Simulation summary

## ordered CdTe0.5S0.5 (Cm, no. 8)
GLLB-SC results
calculated band gap: 1.3 eV

## BeSnS2 (P-4m2)
DFT-PBEsol results
remark: doubtful: the cell is unstable against strain in DFT
elastic constant C11: 77.38 GPa
elastic constant C12: 20.67 GPa
elastic constant C13: 48.78 GPa
elastic constant C33: 134.9 GPa
elastic constant C44: -72.67 GPa

## ZrSiC2 (P3m1, no. 156)
GLLB-SC results
remark: doubtful
electron effective mass: 0.31 m_e

## γ-molybdenum monocarbide (P-6m2, no. 187)
LAK results
density of states within about 0.2 eV of the Fermi level: 0.193 states/eV per atom
mean Fermi velocity: 5.569 10⁵ m/s

## CdMgS2 (R3m)
DFT-PBEsol results
bulk modulus: 59 GPa

## InGaAlSb3 (Imm2, no. 44)
PET-OMAD-S (machine-learned potential) results
shear modulus (Hill average): 23.71 GPa
Young's modulus (Hill average): 60.65 GPa
Poisson's ratio (Hill average): 0.279
Vickers hardness (empirical estimate): 3.580 GPa
longitudinal speed of sound in a polycrystal: 3.855 km/s
transverse speed of sound in a polycrystal: 2.134 km/s

## half-Heusler TiPtGe (F-43m, no. 216)
DFT (LDA) results
volume: 17 Å³/atom

## sodium telluride (Na2Te) (Fm-3m, no. 225), ε_[001] = -1%, uniaxial
DFT-PBEsol results
density: 3.033 g/cm³
mean distance to the nearest neighbour: 3.137 Å
shortest distance from Te to its first shell of neighbours: 3.137 Å
longest distance from Te to its first shell of neighbours: 3.137 Å
mean transverse strain: 0.278 %
lab value: unstrained Na2Te (Fm-3m): density 2.9 g/cm³